{"formula": "rhombohedral YAg3Se3", "sg": "R-3", "xc": "r2SCAN", "CBM effective mass [m₀]": 0.18}
{"formula": "Pr2MgPtO6", "sg": "P21/c", "xc": "r2SCAN", "CBM effective mass [m₀]": 2.00}